Computed values

α-cristobalite SiO2(101) with 4.9 single silanols per nm², band of the bend of CH bonded to two C and Ru (mixed with the C-C stretch of CH bonded to two C and Ru; the 3rd highest in wavenumber of 5 such; 2 modes per cell) at the reacting site after the step O-H* + Ru(EtCp)(dmpd) → O-Ru(EtCp)* + Hdmpd (dmpd = 2,4-dimethylpentadienyl), 1.6 nm² cell
functional: GGA-PBEsol
remark: such values missed their lab check in r2SCAN+rVV10; the product may have lower forms
harmonic wavenumber (intensity-weighted mean): 1178 cm-1